Computed values

Crystal; Space group; Functional; Reflectance at 450 nm [%]; Reflectance at 550 nm [%]; Reflectance at 633 nm [%]; Reflectance at 650 nm [%]
Sr2Pt4GaAs3; P-4m2; DFT (r2SCAN); 39; 49; 52; 53
ScZrF6; Fm-3m; DFT (r2SCAN); 1; 0.0; 0.0; 0.0